Calculated properties

PET-OMat-S (machine-learned potential) gives TiCoCu2Al2 (space group Amm2) a formation energy of -0.27 eV/atom.

r²SCAN predicts that Al$_{2}$B$_{3}$InN$_{6}$ (space group P$\bar{6}$m2) (remark: doubtful: it includes the strain energy of another functional's geometry) has a formation energy of 0.23 eV/atom.

PBEsol gives ordered InP$_{0.25}$As$_{0.5}$Sb$_{0.25}$ (space group P3m1) a formation energy of -0.13 eV/atom.

PBEsol gives RuWO$_{5}$ (ruthenium tungsten oxide) (space group I4mm) a formation energy of -1.38 eV/atom.